Simulation summary

1. amorphous InGaZnO4 (cooled at 270 K/ps), O atom (bonded to 1 In, 1 Ga and 2 Zn; 3.69 Å from the defect) at an O vacancy holding two H (charge 0; as two H on metals; the missing O was bonded to 2 In and 2 Ga; nearest metals Ga at 1.8 Å, In at 2.1 Å, Ga at 2.4 Å, In at 2.5 Å and In at 3.6 Å): DFT (r2SCAN) (remark: such values missed their lab check; a learned potential made the glass) NQCC C_Q for ¹⁷O 2.65 MHz, EFG asymmetry parameter η 0.49